Calculated properties

r2SCAN meta-GGA predicts that Zn diffusion along the Σ17 (410)[001] symmetric tilt grain boundary in fcc Cu (remark: this method missed its lab check) has a migration barrier of the Zn_Cu–V_Cu complex in the [001] direction of 0.67 eV, a migration barrier of the Zn_Cu–V_Cu complex in the [14̄0] direction of 0.87 eV and a migration energy of the Zn interstitial or interstitialcy along [001] of 0.31 eV.